Calculated properties

[rev-vdW-DF2] Rh-doped Ru(10-11) (one substitutional Rh in the topmost layer): Δz of Rh from the topmost clean-surface atoms (positive outward) = 0.04 Å, Rh displacement from the ideal lattice site = 0.05 Å, d_min(Rh–Ru) = 2.59 Å, Bader charge of the rhodium atom = -0.22 e, largest atomic displacement in the host lattice = 0.02 Å